DFT results

crystal  system  method  remark  isotropic hf interaction constant a of ⁶⁹Ga [MHz]  dipolar hyperfine coupling T(⁶⁹Ga) (A∥ = A_iso + 2T) [MHz]
GaN (gallium nitride)  Ge(Ga)–Li(Ga) pair, charge +1, spin 1, about C1 symmetry, nucleus: Ga with 4 N at 1.93 to 1.95 Å, 3.88 Å from the atom with the most spin  DD-PBE0 on HSE06 geometries  the isotropic part lacks core polarization  -52.4  1.29
monoclinic Ga2O3  Ge(Ga)–N(O) pair, charge +1, spin 1/2, on the Ga site with 4 O at a mean 1.84 Å and the O site with 3 Ga at a mean 1.87 Å, about C1 symmetry, nucleus: Ga with 5 O at 1.94 to 2.09 Å and 1 N at 2.01 Å, 2.01 Å from the atom with the most spin  PBEsol on HSE06 geometries  the isotropic part lacks core polarization  -73.2  -0.96